Computed values

We ran GGA-PBEsol on Pb replacing In (next to 4 As) in In6As5Sb (space group C2) (site fraction 1/24) and found that its lattice parameter a is 6.174 Å, its cell length b is 18.54 Å, its cell length c is 6.182 Å, its average nearest-neighbor distance at the 4-coordinate dopant site is 2.771 Å and its volume change per atom is 0.871 %.
We ran r²SCAN on P replacing Te (site 1 of 2) in Y8SbTe4Se3 (space group R-3m) (site fraction 1/8) and found that its lattice parameter a is 8.463 Å, its cell length c is 20.82 Å, its average nearest-neighbor distance at the 6-coordinate dopant site is 2.802 Å and its volume change per atom is -1.883 %.
When Zr2PtGa3 (space group P63/mmc) is calculated with r²SCAN, the lattice parameter a is 5.288 Å and the cell length c is 8.366 Å.
We ran HSE on Te replacing Se in a sheet of MgPSe3 (site fraction 1/24) and found that its lattice parameter a is 6.441 Å, its vertical distance between the top and bottom atoms is 3.712 Å, its mean separation between the doped site and its nearest neighbour (NN) is 2.411 Å and its areal strain based on area per atom is 0.739 %.
We ran r²SCAN on Mo substituting for Hf in HfTiGa2 (space group P4/mmm) (1 in 8) and found that its lattice parameter a is 4.060 Å, its cell length c is 4.020 Å, its average nearest-neighbor distance at the 12-coordinate dopant site is 2.803 Å and its volume change per atom is -1.346 %.
When Ge replacing P in thallium(I) phosphate (space group P63) (site fraction 1/4) is calculated with r²SCAN, the lattice parameter a is 8.529 Å, the cell length c is 5.042 Å, the average nearest-neighbor distance at the 4-coordinate dopant site is 1.761 Å and the volume change per atom is -0.861 %.
We ran rVV10 on Sb replacing Se (site 8 of 9) in Nb4MoSSe9 (space group R3m) (11.1% Sb doping) and found that its lattice parameter a is 3.435 Å, its cell length c is 98.89 Å, its average nearest-neighbor distance at the 3-coordinate dopant site is 3.043 Å and its volume change per atom is 1.241 %.
We ran r²SCAN on Co substituting for Fe (site 2 of 4) in TaNb2Fe8Al (space group P3m1) (1 in 24) and found that its lattice parameter a is 4.841 Å, its cell length c is 7.862 Å, its average nearest-neighbor distance at the 12-coordinate dopant site is 2.629 Å and its volume change per atom is -0.128 %.
We ran r²SCAN on Pd replacing Cu in Hf3Cu2Al7 (space group C2/m) (site fraction 1/6) and found that its lattice parameter a is 9.076 Å, its cell length b is 5.242 Å, its cell length c is 8.680 Å, its average nearest-neighbor distance at the 6-coordinate dopant site is 2.516 Å and its volume change per atom is 0.486 %.
We ran r²SCAN on Ni replacing Cu in BaCu2Si (space group R-3m) (site fraction 1/16) and found that its lattice parameter a is 4.161 Å, its cell length c is 16.91 Å, its average nearest-neighbor distance at the 6-coordinate dopant site is 2.424 Å and its volume change per atom is -0.451 %.
We ran r²SCAN on Cl replacing O in Mg2VO4 (space group Fd-3m) (12.5% Cl doping) and found that its lattice parameter a is 8.576 Å, its mean separation between the doped site and its nearest neighbour (NN) is 2.277 Å and its volume change per atom is 9.176 %.
When Pb substituting for As in AsP (space group P21/m) (1 in 16) is calculated with rVV10, the lattice parameter a is 4.425 Å, the cell length b is 3.509 Å, the cell length c is 6.147 Å, the average nearest-neighbor distance at the 3-coordinate dopant site is 2.827 Å and the volume change per atom is 1.003 %.
When CrRu (space group Pm-3m) is calculated with GGA-PBEsol, the lattice parameter a is 2.943 Å, the mass per unit volume is 9.969 g/cc, the ⟨d_NN⟩ is 2.549 Å and the average distance from Cr to its 8 nearest neighbors is 2.549 Å.
We ran r²SCAN on BaMg2Ga6 (space group Immm) and found that its lattice parameter a is 4.334 Å, its cell length b is 7.638 Å and its cell length c is 11.97 Å.
We ran GGA-PBEsol on W replacing Cu in copper molybdate-III (site fraction 1/4) (remark: not the ground state) and found that its lattice parameter a is 4.624 Å, its cell length b is 4.940 Å, its cell length c is 5.702 Å, its average nearest-neighbor distance at the 4-coordinate dopant site is 1.922 Å and its volume change per atom is -1.209 %.
We ran HSE on MgCd2HgTe4 (space group I-42m) and found that its lattice parameter a is 6.534 Å and its cell length c is 13.10 Å.